First-principles data

Within (RPA+rSE)@PBEsol//r²SCAN+rVV10, the reaction HCl(g) → HCl(surface, split or whole) on previously adsorbate-free (10-10) face of AlN loaded with 6.5 HCl per square nanometer (in-plane supercell area: 0.93 nm2) (remark: not checked against measurements) is found to have a mean reaction energy (from zero up to this coverage) of -3.09 eV.
substitutional N on the O site in amorphous In-Zn-O (In:Zn = 1:3) (in place of an O atom that was bonded to four Zn atoms at 1.92, 1.96, 1.99 and 2.02 Å) was studied in HISS (remark: a learned potential made the glass; not checked against measurements, and a related check on crystals missed; a single hole may be bound too weakly; one site in one model), where its effective correlation energy U equals 0.05 eV.
Within PBE0-D3(BJ), the gas-phase reaction Ge(OH)3 → Ge(OH)2 + OH (remark: not checked against measurements) is found to have a bond dissociation enthalpy at 298 K of 204.0 kJ/mol and a reaction entropy at 298 K and 1 bar of 126 J/(mol K).
an isolated system of one neutral cesium atom and one neutral lanthanum atom (lowest-lying state found, measured from the free-atom dissociation limit) was studied in scalar-relativistic Hartree-Fock (remark: not checked against measurements), where its interaction energy (0.8 Å apart) equals 826.5 eV, its interaction energy (0.9 Å apart) equals 538.1 eV, its interaction energy (1 Å apart) equals 363.5 eV, its interaction energy (1.1 Å apart) equals 255.7 eV, its interaction energy (1.2 Å apart) equals 184.7 eV and its interaction energy (1.3 Å apart) equals 135.3 eV.
AlCl3/θ-CuAl2(001) (Al-terminated) was studied in r²SCAN+rVV10//rev-vdW-DF2 (remark: the same calculation in rev-vdW-DF2 missed its lab check on binding energies), where its harmonic free energy of adsorption at 10 Pa (200 °C) equals -0.57 eV, its harmonic free energy of adsorption at 10 Pa (300 °C) equals -0.32 eV and its harmonic free energy of adsorption at 10 Pa (400 °C) equals -0.08 eV.
(2,4-dimethylpentadienyl)(ethylcyclopentadienyl)ruthenium adsorbed on Ru(0001), with a full layer of H in fcc hollows (coverage 0.99 × 10¹⁴ cm⁻², molecular state) was studied in r²SCAN+rVV10, where its shortest nonbonded distance from adsorbate H to surface Ru equals 2.92 Å and its largest change in Ru-C bond length on adsorption equals -0.025 Å.
α-AsRh2 was studied in TASK (remark: not checked against measurements), where its ballistic conductance per area (across the (001) plane) equals 0.749 ×10¹⁵ S/m², its ballistic conductance per area (across the (110) plane) equals 0.711 ×10¹⁵ S/m², its ballistic conductance per area (across the (111) plane) equals 0.723 ×10¹⁵ S/m² and its ballistic conductance per area (mean over all planes) equals 0.725 ×10¹⁵ S/m².
Within r²SCAN+rVV10, the reaction Cl* + H* → HCl(g) (recombinative desorption) at neighbouring atoms of two dimers in one row (Ge-Cl and Ge-H) on otherwise clean 2×1-reconstructed Ge(001) with the first atom's dimer partner replaced by one As atom (2.56 nm² simulation cell) (remark: this method missed its lab check on barriers; no saddle was found) is found to have an activation barrier of 2.05 eV.
Within RPBE//rev-vdW-DF2, HCO(ads) → CO(ads) + H(ads) on tetragonal MoSi2(110) (Mo/Si termination) is found to have an activation barrier from the adsorbed reactant of 0.81 eV.
Within DFT-HSE06, the V_Ga defect in wurtzite GaN (charge -2, spin 1/2, about Cs symmetry, nucleus: Ga with 4 N at 1.94 to 1.96 Å, 4.74 Å from the atom with the most spin, mean of 2 alike) (remark: the isotropic part lacks core polarization) is found to have a principal ⁶⁹Ga hyperfine value (smallest in size) of 2.36 MHz, a principal ⁶⁹Ga hyperfine value (middle in size) of 2.46 MHz and a principal ⁶⁹Ga hyperfine value (largest in size) of 8.06 MHz.
tetragonal Pt8Ti [I4/mmm, no. 139] (r2SCAN-relaxed structure) was studied in r²SCAN+SOC + Boltzmann transport with a constant mean free path (remark: the same calculation in r2SCAN missed its lab check; the mean Hall coefficient's sign depends on the scattering that is assumed), where its apparent carrier density from the size of the mean Hall coefficient at 295 K equals 46.5 ×10²² cm⁻³ and its Hall mobility at 295 K per nm of mean free path equals 0.150 cm²/(V s).
the gas-phase reaction Zn(acnac)2 → Zn(acnac) + acnac (acnac: 4-methylamino-3-penten-2-onato) was studied in a collision-limit estimate on r²SCAN-D4//PBE0-D3(BJ) (remark: not checked against measurements), where its log10 of an upper bound on the high-pressure rate constant in s⁻¹ (200 °C) equals -22.5, its log10 of an upper bound on the high-pressure rate constant in s⁻¹ (300 °C) equals -14.9 and its log10 of an upper bound on the high-pressure rate constant in s⁻¹ (400 °C) equals -9.6.
the aqueous equilibrium [TeO(OH)2(H2O)] + Cl⁻ + H2O + H⁺ ⇌ [TeCl(OH)3(H2O)2] was studied in LC-ωPBE-D3(BJ)/SMD//B3LYP-D4 with no outer waters and a literature proton hydration energy (remark: not checked against measurements, and ωB97M-V/SMD's mean absolute error on binding constants is 8.1 log units), where its log10 of the equilibrium constant at 25 °C equals 7.7.
Within r²SCAN + a Boltzmann size-effect model, AlB2-type ScB2 [P6/mmm] (averaged over orientations, single crystal with fully diffuse surfaces) (remark: not checked against measurements; its bulk resistivity comes from a calculation that missed its lab check) is found to have a thin-film resistivity at 295 K (5 nm thick) of 18.3 μΩ cm, a thin-film resistivity at 295 K (10 nm thick) of 13.6 μΩ cm, a thin-film resistivity at 295 K (20 nm thick) of 11.0 μΩ cm and a thin-film resistivity at 295 K (50 nm thick) of 9.38 μΩ cm.
the gas-phase reaction CoCp(CO)(NH3) → CoCp(CO) + NH3 was studied in PBE0-D3(BJ) (remark: this method missed its lab check; a ground state's spin is unsure), where its bond dissociation enthalpy at 298 K equals 49.6 kJ/mol and its reaction entropy at 298 K and 1 bar equals 117 J/(mol K).
Within PBEsol ΔSCF on r²SCAN+rVV10 geometries, an O atom (in CH3O; bonded to C, and to Si of the surface) of reacted SiPh(OMe)3 (split into C8H11O2Si (on O) and CH3O (on Si)) on dried amorphous SiO2 surface with strained, exposed Si and a free OH density of 1.4 nm⁻² (adsorption density 0.69 nm⁻²) (remark: its lab check passed, but had no case like this; one small patch, and a learned potential made the glass; the surface is metastable, as it has a lower form; other products may be lower) is found to have a core-level O 1s binding energy (from the vacuum level of the adsorbate-free surface, calibrated to one measured line) of 537.53 eV and a core-level O 1s binding-energy shift (relative to the substrate's own line) of -0.64 eV.